r2SCAN+D3(BJ)-ATM predicts that F_i^{0} in Cd3HgZn3S7 (cadmium mercury zinc sulfide) in R3m (42-atom cell, μ_i = μ_i(pure element)) (remark: doubtful: it includes the strain energy of another functional's geometry) has a defect formation energy of -1.9 eV.

DFT-HSE06 predicts that V_Cu^{0} (next to 6 Cu and 8 Zr) in intermetallic Zr4RhCu3 in R-3m (32-atom cell, μ_i = μ_i(pure element)) (remark: doubtful: it includes the strain energy of another functional's geometry) has a defect formation energy of 1.3 eV.